Q: What does rev-vdW-DF2 give for NH₃ adsorbed on Ni(111) (A = 0.85 nm²)?
A: The work function Φ at 1.2 nm⁻² is 4.24 eV, the average Bader charge per adsorbate at a coverage of 1.2 nm⁻² is 0.14 e, the work function Φ at 2.4 nm⁻² is 3.42 eV, the average Bader charge per adsorbate at a coverage of 2.4 nm⁻² is 0.10 e, the work function Φ at 3.5 nm⁻² is 2.87 eV and the average Bader charge per adsorbate at a coverage of 3.5 nm⁻² is 0.07 e.

Task: estimate the ωB97M-V/SMD//B3LYP-D4 with 12 explicit outer waters plus a DLPNO-CCSD(T) correction found without them result for Cl⁻ binding to [Au(H₂O)₄]³⁺ in water to give [AuCl(H₂O)₃]²⁺ and H₂O (remark: the same calculation in ωB97M-V/SMD missed its lab check; the method's mean absolute error on like measurements is 2.3 log units).
Answer: decadic logarithm of the complexation constant at 25 °C 12.5

Q: What does r2SCAN give for cubic LiRhIn₂ [#225] (r2SCAN lattice parameters and atomic positions)?
A: The vF (Fermi-surface average) is 9.87 ×10⁵ m/s.

Task: estimate the r2SCAN+rVV10 result for the bcc Mo(110) / one sheet of h-BN / bcc Mo(110) junction (ordered from the bottom up, 7:9:7 surface-cell coincidence, maximum strain 1.3%, close-packed rows of each crystal rotated from the preceding one's by 6° then 6°, zigzag rows for the 2D layer) (remark: an idealized interface; a layer is distorted or partly rebuilt).
Answer: interlayer spacing (between the lower Mo and the h-BN) 2.73 Å, shortest Mo-B distance (between the lower Mo and the h-BN) 2.50 Å and shortest Mo-N distance (between the lower Mo and the h-BN) 2.19 Å

Task: estimate the r2SCAN with HSE06 band edges result for interstitial W in HfO2 [Pca21] (in the growth that favours it most, with chemical potentials relative to the elements of 0 eV for W) (remark: a lower state may be missing; an unsure finite-size correction; not checked against measurements).
Answer: energy of formation for net charge +6 with the electron chemical potential at the VBM -8.38 eV, energy of formation for net charge +5 with the electron chemical potential at the VBM -6.95 eV and energy of formation for net charge +4 with the electron chemical potential at the VBM -4.96 eV

Q: What does r2SCAN+rVV10 give for a shorted capacitor of wurtzite Zn0.67Mg0.33O (0001) between Al(111) electrodes (8 cation planes thick, ordered alloy with zigzag chains of the rarer cation, fcc Al strained to fit the film, single domain) (remark: not checked against measurements; an electrode reconstructed; an interface reacted; carriers spilled into the film in r2SCAN+rVV10, so barriers and fields reflect a pinned band edge, not the interface)?
A: The out-of-plane polarization ratio P_mid-film/P_bulk is 100 %.

Q: What does B2GP-PLYP-D3(BJ)//ωB97X-D3(BJ) give for the gas-phase dissociative ionization e⁻ + AlH(NMe3) → Al(NMe3)⁺ + H + 2 e⁻ (remark: not checked against measurements)?
A: The Eth (thermochemical, 0 K) is 7.57 eV.

Task: estimate the HSE06 on r2SCAN geometries result for an O atom (bonded to 1 Ga and 3 Zn; 3.42 Å from the defect) at an O vacancy holding two H (charge 0; as two H on metals; the missing O was bonded to 1 Ga and 3 Zn; nearest metals Ga at 1.9 Å, Zn at 2.0 Å, Zn at 2.0 Å, Zn at 2.3 Å and Ga at 3.4 Å) in a-In–Ga–Zn–O with cation ratio In:Ga:Zn = 1:3:6 (remark: such values missed their lab check; a learned potential made the glass).
Answer: electric quadrupole coupling constant C_Q of the O-17 nucleus 2.47 MHz

Q: What does ωB97M-V//ωB97X-D3(BJ) give for gaseous LiMe (name: methyllithium) (remark: not checked against measurements)?
A: The VIE is 7.60 eV, the IE_ad is 6.89 eV and the vertical first electron affinity is 0.13 eV.

Q: What does LAK on r2SCAN+rVV10 geometries give for Ta-doped 2H-MoTe₂ (P63/mmc, 12.5% of Mo sites substituted, 1.6×10²¹ cm⁻³) (layered crystal in bulk form, neutral dopant superlattice, r2SCAN+rVV10 cell parameters of the undoped host, SOC excluded) (remark: not checked against measurements)?
A: The energy of the conduction valley at K relative to the band edge (undoped host) is 0.171 eV, the change on doping in the energy of the conduction valley at K relative to the band edge is 0.030 eV, the depth of the valence valley at K below the valence band edge (undoped host) is 0.025 eV and the change on doping in the depth of the valence valley at K below the valence band edge is -0.053 eV.

Q: What does HSE06+D3(BJ)//r2SCAN+rVV10 give for Ru_2 cluster on the clean m-ZrO₂(-111) surface (lowest-energy structure found, unreacted with the surface) (remark: the same calculation in r2SCAN+rVV10 missed its lab check; rests on an intact structure that is metastable against reacting with the surface; the program warned about an electronic state)?
A: The cluster binding energy per atom vs. separated adatoms on the surface (positive = bound) is 0.74 eV and the detachment energy of one atom to an isolated adatom is 1.47 eV.

Task: estimate the r2SCAN result for an interstitial Cu in fluorinated silica glass (SiOF) containing 7% F (charge state +2, ground-state site in each structural model, averaged over models) (remark: the glass is a bond-switching model).
Answer: Bader effective charge of Cu, positive for electron loss 1.28 e and M_tot 1 μB